DFT results

monoclinic HfO2 in P21/c, Lu on Hf's site next to W on Hf's site, charge -1, spin 1, about C1 symmetry, nucleus: W with 7 O at 1.99 to 2.19 Å, part of the defect and with the most spin | HSE06 (remark: transition-metal guests' couplings missed their lab check; much of the isotropic part may be the PAW potential's error; the PAW potential made test molecules' isotropic parts too large; the orbital term is left out, and may be large; the isotropic part lacks core polarization; in a test radical the isotropic part was over 25% off the all-electron value) | ¹⁸³W hyperfine tensor principal value of smallest magnitude -159 MHz | ¹⁸³W hyperfine tensor principal value of intermediate magnitude -179 MHz | ¹⁸³W hyperfine coupling A_zz (principal component with the largest absolute value) -199 MHz